DFT results

C12H10Br2CdN4S2 (C2/c)
functional: r2SCAN+rVV10
splitting of the top two valence bands: 0.09 eV

titanite-type NaTiO(PO4)
functional: DFT (r2SCAN)
splitting of the top two valence bands: 0.00 eV